Calculations on a sheet of GeSb2S2Te2 [R3m] (1 layer) with HSE03 yield a computed band gap of 1.08 eV.
Calculations on TaNbMo4P6 [Cm, #8] with r²SCAN+rVV10 yield a density of states within about 0.4 eV of the Fermi level of 0.426 states/eV per atom.
With PBEsol, we obtain for the (100) face of TiNbO4 [I-4m2, #119] (5.9 Å film) a net magnetic moment of 0.01 μB/atom.
Experimentally, undoped CdAl2S4 (tetragonal, I-4) has a band gap of 4.2 eV (approximate). Calculations on Se substituting for S in CdAl2S4 [I41/amd] (1 in 16) with PBE0@PBE yield a computed widest gap near the Fermi level of 4.005 eV and a computed gap between filled and empty levels of 4.005 eV.
Calculations on SnGeSiN4 [Pm] with HSEsol yield a computed widest gap near the Fermi level of 2.793 eV and a computed gap between filled and empty levels of 2.793 eV.
With PBE, we obtain for a neutral As vacancy (V_As) in chalcopyrite ZnSiAs2 (32-atom cell, from the pure elements) (remark: doubtful: it includes the strain energy of another functional's geometry) a formation energy of 2.54 eV.
With PBE, we obtain for Ga3AlAs2Bi2 [Cm, #8] a bulk modulus of 47 GPa.
With PBEsol, we obtain for the (001) face of InGaBi2 [P-4m2, #115] (9.6 Å film) a work function of 4.43 eV.